DFT results

* Y2C [Fd-3m]: MACE-MPA-0 (machine-learned potential) enthalpy of formation -0.3 eV per atom
* cubic NbCr4Ga [F-43m], Sn substitutional on Ga (SnGa), 1 in 4: DFT (PBEsol) substitution energy 0.2 eV
* (1 0 0)-oriented monoclinic Y2Sc5N7 surface [C2/m], 10.2 Å film: HISS+SOC computed minimum direct band gap 2.502 eV
* cubic Cr4CuTe8 [F-43m]: DFT (PBEsol) computed band-gap energy 0.0 eV
* (1 1 0)-oriented monoclinic Pt4NiCu5 surface [C2/m], 10.9 Å film: DFT (r2SCAN) (remark: doubtful) electron work function 5.0 eV
* monoclinic RuSnSe [P21/c]: hybrid DFT (HSE06) density of states within about 0.4 eV of the Fermi energy 0.561 states/eV per atom
* monoclinic MgZn3W4O16 [P2], N substitutional on O (NO) (site 8 of 8), 1 in 32: DFT (LDA) (remark: doubtful) computed maximum gap around the Fermi energy 2.070 eV
* orthorhombic TaNbNi2Pt2 [Pmm2]: DFT (r2SCAN) density of states within about 0.4 eV of the Fermi energy 0.629 states/eV per atom
* monoclinic Cu2CdSnS2Se2 [C2], Br substitutional on Se (BrSe), 1 in 8: DFT (r2SCAN) substitution energy 0.4 eV
* SnZnO2 [Pm], (010) surface, 5.1 Å film: vdW-DF2 EA 3.9 eV
* CsK11Ga12H12 [C2/m], middle pair: HISS (remark: doubtful: it includes the strain energy of another functional's geometry) pair association energy (negative favors association) -0.019 eV
* orthorhombic IrIn2O6 [Pnnm], neutral In vacancy defect (VIn), 36-atom cell: HISS (remark: doubtful: the run may have ended in a false, metastable or unconverged electronic or spin state) density of states within about 0.4 eV of the Fermi energy 0.087 states/eV per atom